{"formula": "CSi7", "sg": "Pm", "xc": "PET-OMat-S (machine-learned potential)", "atomic volume [Å^3/atom]": 17.5}
{"formula": "ordered Ta0.5Nb0.5N", "sg": "Imm2", "xc": "PET-OMat-S (machine-learned potential)", "G_H [GPa]": 214.6, "aggregate Young's modulus Y (VRH) [GPa]": 529.3, "Poisson's ratio ν_H in the Hill approximation": 0.233, "polycrystalline longitudinal elastic wave velocity v_l [km s⁻¹]": 7.368, "polycrystalline transverse sound velocity [km s⁻¹]": 4.346, "Debye characteristic temperature from elastic data [K]": 644.1}